Computed values

Au10ZnIn6 (C2/m) was studied in r2SCAN, where its DOS at the Fermi level equals 0.29 per eV per atom.
Within r²SCAN+SOC, S (P3$_{1}$21) is found to have a spin-orbit-induced spin splitting in the valence band of 0.00 meV, a k-linear spin-splitting coefficient of the valence band of 0.08 eV Å and a conduction-electron spin splitting of 0.00 meV.
Within r²SCAN+rVV10, C$_{30}$H$_{22}$N$_{2}$S$_{6}$ (P$\bar{1}$) is found to have an average Bader volume per C atom of 9.9 Å3, an average Bader volume per H atom of 6.3 Å3, an average Bader volume per N atom of 10.4 Å3 and an average Bader volume per S atom of 27.1 Å3.
Ba2Pt4InAs3 (P-4m2) was studied in r2SCAN, where its Ba-site V$_{zz}$ equals 2.10 ×10²¹ V/m², its EFG asymmetry parameter η at the Ba site equals 0.97, its modulus of the barium nuclear quadrupole coupling e²Qq/h equals 12.0 MHz, its highest NQR transition frequency for Ba equals 6.86 MHz, its In-site V$_{zz}$ equals -5.30 ×10²¹ V/m² and its EFG asymmetry parameter η at the In site equals 0.00.